Computed values

Formula  Symmetry  System  Theory  Remark  Result
NH₂/H-terminated AlN(10-10) (one NH₂ on each surface Al, one H on each surface N)  -  band of the Mo-O stretch of O bonded to Mo (mixed with the bend of NH bonded to Al and Mo; the higher in wavenumber of 2 such; one mode per cell) at the reacting site after the step N-H* + MoO2Cl2 → N-MoO2Cl* + HCl, 0.9 nm² cell  PBEsol  the product may have lower forms  harmonic wavenumber 962 cm^-1
Mo4 adsorbed on CH₃-terminated α-cristobalite SiO₂(101) (4.9 Si-CH₃/nm²)  -  lowest form found, unreacted with the surface  PBEsol  the same calculation in r2SCAN+rVV10 missed its lab check; rests on an intact structure that is metastable against reacting with the surface; a cluster changed between flat and heaped in this method  −E_form per atom of the adsorbed cluster, relative to isolated adatoms (positive = stable) 3.26 eV; detachment energy of one atom to an isolated adatom 5.19 eV; E_frag (2 + 2 atoms, fragments adsorbed) 3.68 eV
a-InGaZnO₄ at a low density of 5.53 g/cm³  -  H atom (of a hydroxyl; nearest O at 0.972 and 2.37 Å; its O has In at 2.13 Å (which has 6 O), In at 2.13 Å (5 O)) at interstitial H (charge +1; as a hydroxyl; nearest metals In at 2.6 Å, In at 2.7 Å, Zn at 2.8 Å, Zn at 3.0 Å and In at 3.1 Å)  LAK on r2SCAN geometries  such values missed their lab check, which had only other elements; a learned potential made the glass  NQCC C_Q for ²H 0.281 MHz; asymmetry ηQ of the quadrupole coupling tensor 0.07
indium gallium oxide (amorphous, 3 In per 1 Ga)  -  O atom (bonded to 4 In; 2.58 Å from the defect) at interstitial H (charge +1; as a hydroxyl; nearest metals Ga at 2.4 Å, In at 2.5 Å, Ga at 2.5 Å, In at 2.5 Å and In at 2.6 Å)  r²SCAN  not checked against measurements; a learned potential made the glass; the structure isn't a minimum in HSE06; without the cell's charged background, about 0.2 eV higher per unit of positive charge; with the core hole its sign may differ  O 1s XPS binding energy shift (initial-state approximation) referenced to the mean of all O sites in the defect-free film -0.08 eV; O 1s binding energy shift in the initial-state approximation, relative to the same atom without the defect 0.18 eV
gas-phase dissociative ionization e⁻ + Ti(NMe2)2 → Ti(NMe2) + NMe2⁺ + 2 e⁻  -  -  B2GP-PLYP-D3(BJ)//ωB97X-D3(BJ)  not checked against measurements; a ground state's spin is unsure; the ion is taken intact, though it has a lower isomer  thermochemical threshold Eth(0 K) 12.43 eV
slab model of the orthorhombic Pca21 ZrO₂ (010) surface (free-standing, 4 cation layers)  -  polar axis c, with 2 × (O replaced by 2 F) on each face per 27 Å² cell  one-shot HSE06 on r2SCAN+rVV10 orbitals and geometries  not checked against measurements; it may have no barrier to the lower form; only metastable; the k-mesh can miss a band edge  electron affinity from the bulk band edge for the surface with the higher vacuum level 4.88 eV; E_vac − E_CBM(bulk) at the face with the lower vacuum level 3.11 eV
monoclinic arsenic telluride  -  Hf_As center, on the 4i site with 6 Te neighbours at a mean 2.87 Å  HSE06  this method missed its lab check  most positive stable charge state 1 e; lowest value of q among the stable charge states 0.00 e
free pair of neutral sulfur and rubidium atoms  -  lowest electronic state found, relative to the separate atoms  scalar-relativistic MP2  not checked against measurements  interaction energy at a separation of 1.1 Å 81.94 eV; interaction energy at a separation of 1.2 Å 53.93 eV; interaction energy at a separation of 1.3 Å 35.64 eV; interaction energy at a separation of 1.4 Å 23.84 eV; interaction energy at a separation of 1.5 Å 16.24 eV; interaction energy at a separation of 1.6 Å 11.24 eV
PdSn₄  Ccce, orthorhombic  r2SCAN structure, axes c < a < b  PBEsol  -  (ρ₀λ)_a, constant mean free path 16.8 ×10⁻¹⁶ Ω m²; b-axis ρ₀λ figure of merit in the constant-mean-free-path approximation 19.6 ×10⁻¹⁶ Ω m²; ρ₀λ product along c (constant mean free path approximation) 17.2 ×10⁻¹⁶ Ω m²; resistivity × mean free path (constant MFP, based on direction-averaged conductivity) 17.8 ×10⁻¹⁶ Ω m²
2L WSe₂ (R-type, AbA BcB → AbA CaC sliding)  -  under a vertical pressure of 2 GPa, sites lettered from the bottom, anions in capitals  LDA  not checked against measurements  fixed lattice constant (a = a_monolayer) 3.252 angstrom; change in the electrostatic potential rise from the vacuum below to the vacuum above 191.2 mV; 2D switchable OOP polarization (half the absolute change in dipole moment per area) 0.846 pC/m; potential energy barrier for sliding one layer over the other 33.55 meV per unit cell; sliding barrier per area ΔE/A 3.663 meV/Å^2; maximum interlayer shear stress 989 MPa
HfCl₂(OH)⁺ → HfCl(OH)⁺ + Cl (gas phase)  -  -  ωB97M-V//ωB97X-D3(BJ)  not checked against measurements  energy of dissociation at 0 K 4.88 eV
β-Si3N4  P63/m  C on Si's site next to interstitial H, charge 0, spin 1/2, about Cs symmetry, nucleus: Si with 4 N at 1.72 to 1.77 Å, 2.79 Å from the atom with the most spin, mean of 2 alike  HSE06  this charge is never the stable one; the isotropic part lacks core polarization  weakest principal silicon-29 hyperfine coupling -0.94 MHz; ²⁹Si principal hyperfine coupling constant (intermediate in magnitude) -1.62 MHz; largest-magnitude principal component of A(²⁹Si) -4.61 MHz